Computed values

Q: What does PBE give for B2PN (space group Cm) (remark: doubtful: it includes the strain energy of another functional's geometry)?
A: The BN–BP mixing energy (P63mc endmembers as reference) is 517.0 meV atom⁻¹.